First-principles data

crystal & symmetry & method & shear modulus G [GPa] & tensile modulus [GPa] \\
\hline
C$_{14}$H$_{6}$N$_{6}$Se & P$\bar{1}$ & r2SCAN+D4 & 5 & 13 \\